- SiO2 (I41/amd): PBEsol energy relative to the C2221 structure 133.4 meV/atom